crystal & system & functional & remark & result \\
\hline
a-SiO$_2$ with a surface OH coverage of 4.1 per nm² & reaction O-H* + MoOCl4 → O-MoOCl3* + HCl at a full inhibitor layer of butylphosphonic acid (bound by BuPO3H2 + OH* → PC4H10O3* + H2O; 3.4 per nm²), A = 1.45 nm² per cell & optB88-vdW//r²SCAN+rVV10 & not checked against measurements; one patch of a glass that a learned potential made; the slab has a lower form & ΔE, separated reactants → separated products 0.85 eV \\
V_O near the a-Al$_2$O$_3$/a-In$_3$GaZn$_2$O$_8$ interface & 2.2 Å into the amorphous Al2O3 from interface 1, total charge 0, reaction: the O vacancy + H2 → 2 H on its cations & r²SCAN & one path at one site in one model; may include a change elsewhere in the stack; only H's modes are counted, with one too many at the saddle; not checked against measurements & ΔE$_{ZPE}$‡ (forward, H) -0.057 eV; zero-point energy contribution to the forward reaction barrier for deuterium -0.041 eV; ZPVE correction to the reverse reaction barrier with H -0.047 eV; ZPE correction to the reverse activation energy (D) -0.033 eV; change in reaction energy due to zero-point energy, for hydrogen -0.010 eV; ZPE(final state) − ZPE(initial state), D isotope -0.007 eV \\